amorphous InGaZnO4 (cooled at 270 K/ps), O atom (neighbours Ga at 1.83 Å (which has 4 O), Zn at 1.93 Å (4 O), In at 2.10 Å (5 O)), defect-free, quenched sample 1, 1 eV broadening, energy scale calibrated to ZnO's measured peak by r²SCAN with half a core hole (remark: not checked against measurements; a learned potential made the glass) -> σ_peak (O K-edge absorption, 1st of 2 peaks) 0.94 Mb, O K-edge absorption cross section at the 2nd of 2 peaks 1.32 Mb